SnGe2Si7C2 (Cm)
functional: r2SCAN
average Ge nearest-neighbor distance: 2.181 Å
average Sn nearest-neighbor distance: 2.204 Å